According to r2SCAN, BiHInK (space group P3m1, trigonal) has an atomic volume of 29.3 Å^3/atom.
At the MACE-MPA-0 (machine-learned potential) level, Co₃Ni₄Pt (space group P4/mmm, tetragonal) shows an enthalpy of formation of 0.01 eV/atom.
According to HSE06, Ag₂Au₄Bi₃ (space group C2/m, monoclinic) (using the Au₄Ag₂In₃ cell parameters) has a calculated band gap of 0.00 eV.
At the WC level, Sb₄Zr₅ (space group P6₃/mcm, hexagonal) (under biaxial strain of -3% in the (112̄0) plane) shows a DOS near EF (about ±0.4 eV) of 0.591 states/eV per atom.
At the PBEsol+DMFT level, S₂Se₂TaTi (space group C2/m, monoclinic) shows a largest long-lived d-shell local moment in the paramagnetic state of 0.146 μ_B, a largest instantaneous d-shell magnetic moment of 1.505 μ_B and a quasiparticle mass enhancement of 1.080.
According to PBEsol0, Mg₃Se₅TeZn₃ (space group P3m1, trigonal) has a calculated band gap of 2.34 eV.
At the LDA level, NiPt₇ (space group Fm3̄m, cubic) shows a DOS near EF (about ±0.2 eV) of 1.719 states/eV per atom, a spin polarisation of the electronic states near the Fermi level of -23.24 % and a largest local magnetic moment (spin contribution) of 0.818 μ_B.
At the r2SCAN level, Sr4PbTe5 (space group I4/mmm) shows an atomic volume of 37.3 Å^3/atom.
According to vdW-DF-cx, IrNiSnZr (space group R3m, rhombohedral) has a DOS near EF (about ±0.2 eV) of 0.772 states/eV per atom and a ⟨vF⟩ of 3.023 10⁵ m/s.
According to HSE06, Cl₆K₂NaY (space group R3̄, rhombohedral) has an atomic volume of 29.7 Å^3/atom.
At the PBEsol level, Cu2ZnGeS4 (space group Ama2) shows a CBM effective mass of 0.11 mₑ.
According to r2SCAN, Al₇CaMgSr (space group P4̄m2, tetragonal) (at 2 GPa) has a (V − V0)/V0 of -3.282 %.
At the PBEsol level, Ni₅Zn (space group P6̄2m, hexagonal) shows a DOS near EF (about ±0.2 eV) of 1.479 states/eV per atom, a spin polarisation of the electronic states near the Fermi level of -67.11 %, a largest local magnetic moment (spin contribution) of 0.428 μ_B and a total energy with respect to the Cmmm structure of 23.47 meV per atom.
At the r2SCAN level, FeSe₄W (space group P2/c, monoclinic) (remark: doubtful: it includes the strain energy of another functional's geometry) shows an enthalpy of formation of -0.18 eV/atom.
At the r2SCAN level, Co₅Ti (space group Cm, monoclinic) ((010) biaxial strain, ε∥ = +1.5%, ε⊥ = 0) (remark: doubtful: a reported test of magnetic order or of stability may not show what is said of it) shows a magnetic moment per atom of 1.10 μ_B/atom.
At the LDA level, GeSbScSe₄ (space group R3m, rhombohedral) (under biaxial strain of +1.6% in the (0001) plane) shows an atomic volume of 23.7 Å^3/atom.
At the HISS level, Co₆IrPt (space group P6̄m2, hexagonal) shows a calculated band gap of 0.00 eV.
According to PBEsol, As₃BiGaIn₃ (space group P4/mmm, tetragonal) has an enthalpy of formation of 0.06 eV/atom.
According to WC, BiCo₂O₆Sb (space group R3̄, rhombohedral) has a DOS near EF (about ±0.2 eV) of 0.752 states/eV per atom, a spin polarisation of the electronic states near the Fermi level of -100 % and a largest local magnetic moment (spin contribution) of 2.493 μ_B.
According to MACE-MPA-0 (machine-learned potential), Ni₅Sc₄Ti (space group P4/mmm, tetragonal) has a modulus of rigidity (Hill average) of 42.58 GPa, an isotropic Young's modulus in the Voigt–Reuss–Hill (VRH) scheme of 113.3 GPa, a single-crystal elastic constant C11 of 176.2 GPa, a single-crystal elastic constant C12 of 81.06 GPa, a single-crystal elastic constant C13 of 80.26 GPa and a single-crystal elastic constant C33 of 168.7 GPa.
At the SOGGA11 level, O₆SnSr₂Zr (space group C2/m, monoclinic) shows an enthalpy of formation of -2.37 eV/atom.
According to r2SCAN+D3(BJ), HInS (space group Pm, monoclinic) (-1% uniaxial strain parallel to [001]) has an atomic volume of 22.1 Å^3/atom.
According to optB88-vdW, Re5Ga (space group Cmmm) has an atomic volume of 15.0 Å^3/atom.
At the r2SCAN+D3(BJ) level, Br₃C₂N (space group Cmc2₁, orthorhombic) (at 3 GPa) shows a CBM effective mass of 0.96 mₑ.
At the MACE-MPA-0+D3(BJ) (machine-learned potential) level, Cs3BiO4 (space group Imm2) (remark: without LO-TO splitting) shows a highest optical phonon frequency at Γ of 618 1/cm.
At the MACE-MPA-0 (machine-learned potential) level, VS2 (space group Fd-3m) shows an enthalpy of formation of -0.79 eV/atom.
At the LDA level, F₉GaSc₂ (space group P3̄m1, trigonal) (-2.4% uniaxial strain parallel to [0001]) (remark: doubtful) shows a CBM effective mass of 4.09 mₑ.
According to PBEsol, GaHfTi₃Zr₃ (space group P3m1, trigonal) has a DOS near EF (about ±0.4 eV) of 1.065 states/eV per atom.
According to r2SCAN, Ti2TaNbCo12 (space group P4/mmm) (+1.6% uniaxial strain along [100]) has an atomic volume of 11.5 Å^3/atom.
At the HISS level, IrMg₂Pt₉ (space group P4/mmm, tetragonal) shows a DOS near EF (about ±0.4 eV) of 0.382 states/eV per atom and a spin polarisation of the electronic states near the Fermi level of -4.53 %.
According to r2SCANh, C5H5Cl3Zr (space group P21/m) (at 1.5 GPa) has a calculated band gap of 4.38 eV.
According to SevenNet-0 (machine-learned potential), Cd₇MnSeTe₇ (space group Pmm2, orthorhombic) has an enthalpy of formation of -0.46 eV/atom.